DFT results

We ran r²SCAN with spin–orbit coupling on AgGaSeS [Cc, no. 9] and found that its SOC-induced valence-band spin splitting is 14 meV, its valence-band spin-splitting constant is 0.25 eV Å, its CB spin splitting is 0.00 meV and its spin-splitting coefficient α for conduction electrons is 0.14 eV Å. When C13H18N2O5 [P21, no. 4] is calculated with r²SCAN with spin–orbit coupling, the SOC-induced valence-band spin splitting is 0.00 meV and the CB spin splitting is 0.00 meV. When SnF4 [I4/mmm, no. 139] is calculated with r²SCAN with spin–orbit coupling, the SOC-induced valence-band spin splitting is 0.00 meV, the valence-band spin-splitting constant is 0.00 eV Å, the CB spin splitting is 0.00 meV and the spin-splitting coefficient α for conduction electrons is 0.00 eV Å. We ran r²SCAN with spin–orbit coupling on Sb3SeBr7 [P3m1, no. 156] and found that its SOC-induced valence-band spin splitting is 41 meV, its CB spin splitting is 10 meV and its spin-splitting coefficient α for conduction electrons is 0.27 eV Å. When NaUO2(AsO4) [P-1, no. 2] is calculated with r²SCAN with spin–orbit coupling, the SOC-induced valence-band spin splitting is 0.00 meV, the valence-band spin-splitting constant is 0.00 eV Å, the CB spin splitting is 0.00 meV and the spin-splitting coefficient α for conduction electrons is 0.00 eV Å. When In2SnSe4 [P-42m] is calculated with r²SCAN with spin–orbit coupling, the SOC-induced valence-band spin splitting is 98 meV, the CB spin splitting is 0.00 meV and the spin-splitting coefficient α for conduction electrons is 0.18 eV Å. When Rb6ZnBr8 [R-3] is calculated with r²SCAN with spin–orbit coupling, the SOC-induced valence-band spin splitting is 0.00 meV, the valence-band spin-splitting constant is 0.00 eV Å, the CB spin splitting is 0.00 meV and the spin-splitting coefficient α for conduction electrons is 0.00 eV Å. When MgGa2TeS6 [C2/c] is calculated with r²SCAN with spin–orbit coupling, the SOC-induced valence-band spin splitting is 0.00 meV, the valence-band spin-splitting constant is 0.00 eV Å, the CB spin splitting is 0.00 meV and the spin-splitting coefficient α for conduction electrons is 0.00 eV Å. We ran r²SCAN with spin–orbit coupling on ordered Rb0.5K0.5Au2As [I-4, no. 82] and found that its SOC-induced valence-band spin splitting is 5 meV, its valence-band spin-splitting constant is 0.33 eV Å and its CB spin splitting is 59 meV. We ran r²SCAN with spin–orbit coupling on Cs2B2S7 [C2/c, no. 15] and found that its SOC-induced valence-band spin splitting is 0.00 meV, its valence-band spin-splitting constant is 0.00 eV Å, its CB spin splitting is 0.00 meV and its spin-splitting coefficient α for conduction electrons is 0.00 eV Å. When Na2MgPo2 [Ibam] is calculated with r²SCAN with spin–orbit coupling, the SOC-induced valence-band spin splitting is 0.00 meV, the valence-band spin-splitting constant is 0.00 eV Å, the CB spin splitting is 0.00 meV and the spin-splitting coefficient α for conduction electrons is 0.00 eV Å. When C14H6N4O7 [P21, no. 4] is calculated with r²SCAN with spin–orbit coupling, the SOC-induced valence-band spin splitting is 0.00 meV and the CB spin splitting is 0.00 meV. When Mg3TeO6 [R-3] is calculated with r²SCAN with spin–orbit coupling, the SOC-induced valence-band spin splitting is 0.00 meV, the valence-band spin-splitting constant is 0.00 eV Å, the CB spin splitting is 0.00 meV and the spin-splitting coefficient α for conduction electrons is 0.00 eV Å. We ran r²SCAN with spin–orbit coupling on Sr2TeAt2 [P-3m1, no. 164] and found that its SOC-induced valence-band spin splitting is 0.00 meV, its valence-band spin-splitting constant is 0.00 eV Å, its CB spin splitting is 0.00 meV and its spin-splitting coefficient α for conduction electrons is 0.00 eV Å. We ran r²SCAN with spin–orbit coupling on RbLaGe2Cl8 [P-1, no. 2] and found that its SOC-induced valence-band spin splitting is 0.00 meV, its valence-band spin-splitting constant is 0.00 eV Å, its CB spin splitting is 0.00 meV and its spin-splitting coefficient α for conduction electrons is 0.00 eV Å. We ran r²SCAN with spin–orbit coupling on C18H14F4I2N2S2 [P-1, no. 2] and found that its SOC-induced valence-band spin splitting is 0.00 meV, its valence-band spin-splitting constant is 0.00 eV Å, its CB spin splitting is 0.00 meV and its spin-splitting coefficient α for conduction electrons is 0.00 eV Å.